First-principles data

According to rev-vdW-DF2, WMoSSe3 (P3m1) has a ΔHf of -0.7 eV per atom. At the DFT-PBE level, gallium aluminum oxide (GaAlO3) (R-3, #148) shows a ΔHf of -2.4 eV per atom.